{"compound": "magnesium nickel carbide (MgNi3C)", "space_group": "Pm-3m", "method": "PBEsol", "E_f [eV per atom]": -0.17}